Calculated properties

Compound & Space group & System & experiment & Functional & Remark & Surface energy per unit area [J m-2] \\
\hline
(110) NiCo$_2$Si$_6$ surface & Immm, No. 71 & slab thickness = 12.2 Å & - & SevenNet-l3i5 (machine-learned potential) & - & 1.25 \\
B2 NiAl & Pm-3m & (110) surface, 8.1 Å film & - & PW91 & doubtful: it includes the strain energy of another functional's geometry & 1.48 \\
Pd & Fm-3m & (111) surface, 11.4 Å film & Pd (fcc, Fm-3m): mean surface energy = 2.1 J/m² & DFT-PBEsol & doubtful: it includes the strain energy of another functional's geometry & 1.72 \\
BaSrBiCl & P4/mmm & (110) surface, 6.6 Å film & - & DFT (r2SCAN) & - & 0.24 \\
(111) L12 Pt$_3$Mn surface & Pm-3m, No. 221 & slab thickness = 6.7 Å & - & DFT-PBE & doubtful: it includes the strain energy of another functional's geometry & 1.60 \\
(10-10) Al$_6$Co$_2$CuIr$_3$ surface & P-3m1, No. 164 & slab thickness = 7.3 Å & - & MACE-MPA-0 (machine-learned potential) & - & 2.08 \\
(11-20) ordered Cd$_{0.5}$Hg$_{0.5}$Se surface & P3m1, No. 156 & slab thickness = 6.5 Å & - & DFT-PBEsol & - & 0.26 \\
(110) tetragonal InLiO$_2$ surface & - & slab thickness = 4.6 Å & - & SevenNet-l3i5 (machine-learned potential) & - & 1.44 \\
(111) CaF2-type CoSi$_2$ surface & - & slab thickness = 18.6 Å & - & DFT-PBE & - & 1.49 \\
(001) WCoP surface & Pnma, No. 62 & slab thickness = 10.0 Å & - & DFT (r2SCAN) & - & 2.54 \\
MgTa2O6 & P42/mnm & (001) surface, 18.4 Å film & - & DFT-PBE & doubtful: it includes the strain energy of another functional's geometry & 1.96 \\
(001) RhLi$_4$H$_4$ surface & I4/m, No. 87 & slab thickness = 4.0 Å & - & DFT-PBEsol & - & 0.70 \\
(11-20) ordered LiZnP$_{0.5}$As$_{0.5}$ surface & R3m, No. 160 & slab thickness = 6.2 Å & - & DFT (r2SCAN) & doubtful: it includes the strain energy of another functional's geometry & 0.64 \\
delta-WN & P-6m2 & (11-20) surface, 9.9 Å film & - & PET-OMat-S (machine-learned potential) & - & 1.76 \\
baddeleyite-type TiO2 & P21/c & (001) surface, 9.9 Å film & TiO2 (rutile, P42/mnm): mean surface energy = 2.2 J/m² (calorimetry) & DFT-PBE & doubtful: it includes the strain energy of another functional's geometry & 0.55 \\
(11-20) CdPbTe$_2$ surface & R-3m, No. 166 & slab thickness = 8.8 Å & - & DFT-PBEsol & - & 0.29 \\
(010) ordered Sc$_{0.6}$Al$_{0.4}$N surface & Immm, No. 71 & slab thickness = 8.9 Å & - & PET-OMat-S+D3(BJ) (machine-learned potential) & - & 1.56 \\
(001) Mo$_2$W surface & Fmmm, No. 69 & slab thickness = 20.0 Å & - & DFT-PBE & doubtful: it includes the strain energy of another functional's geometry & 2.84 \\
α-Fe2O3 & R-3c & (0001) surface, 8.8 Å film & Fe2O3 (R-3c): mean surface energy = 1.357 J/m² & CHGNet 0.3.0 (machine-learned potential) & - & 0.76 \\
(10-10) MoP surface & P6$_3$/mmc, No. 194 & slab thickness = 14.0 Å & - & PET-OMAD-S (machine-learned potential) & - & 1.50 \\
(110) Heusler SnAg$_2$Li surface & - & slab thickness = 4.6 Å & - & PET-MAD-S 1.6 (machine-learned potential) & - & 0.64 \\
(010) TiGe$_2$ surface & Immm, No. 71 & slab thickness = 8.8 Å & - & DFT-PBEsol & - & 1.55 \\
monoclinic CoGe & C2/m & (100) surface, 16.9 Å film & - & DFT (r2SCAN) & doubtful: it includes the strain energy of another functional's geometry & 1.85 \\
(110) SnAuNi$_2$ surface & Fm-3m, No. 225 & slab thickness = 4.3 Å & - & DFT-PBE & doubtful: it includes the strain energy of another functional's geometry & 0.86 \\